According to rVV10, an indium substitutional on palladium (In_Pd) in monoclinic Ta2PdS6 in C2/m, monoclinic (substituted fraction x = 1/5) has a density of states within about 0.4 eV of the Fermi level of 0.132 states/eV per atom. At the r2SCAN level, Co substituting for Ni in HfNiSi2 in P4/nmm (1 in 8) shows a density of states within about 0.4 eV of the Fermi level of 0.520 states/eV per atom, a spin polarisation near the Fermi level of 3.04 %, a net spin moment of the cell of 1.939 μB and a largest spin moment on one atom of 1.075 μB. According to r2SCAN, a nickel substitutional on copper (Ni_Cu) in eta-carbide-type Ti4Cu2O (substituted fraction x = 1/8) has a density of states within about 0.4 eV of the Fermi level of 0.603 states/eV per atom, a spin polarisation near the Fermi level of -17.07 %, a net spin moment of the cell of 9.599 μB and a largest spin moment on one atom of 0.452 μB. At the HSE06+D3(BJ) level, neutral antisite molybdenum on the titanium sublattice (Mo_Ti) (6-fold site) in trigonal Ti2Mo2S7Te in P3m1, trigonal (supercell size: 36 atoms) shows a density of states within about 0.4 eV of the Fermi level of 0.220 states/eV per atom, a spin polarisation near the Fermi level of 44.08 % and a largest spin moment on one atom of 0.533 μB. At the optB88-vdW level, Mg substituting for Zn (next to 4 Sc, 3 Zn and 4 Zr) in Sc2Zr3Zn2 in R3m (1 in 8) (remark: doubtful: the average over energy may be far from the value at the Fermi level itself, and can even change the other way) shows a density of states within about 0.4 eV of the Fermi level of 0.811 states/eV per atom. According to optB88-vdW, a vanadium substitutional on molybdenum (site 6 of 7) in orthorhombic Ti3Mo13 in Amm2, orthorhombic (substituted fraction x = 1/26) has a density of states within about 0.4 eV of the Fermi level of 0.651 states/eV per atom. According to SG4, Ti2TlC in P63/mmc has a density of states within about 0.4 eV of the Fermi level of 0.365 states/eV per atom. At the PBEsol level, cubic ZrTi3N in Pm-3m, cubic shows a density of states within about 0.4 eV of the Fermi level of 0.941 states/eV per atom.